* CaRu2As2 (space group I4/mmm): PBE net moment 0.00 μB/atom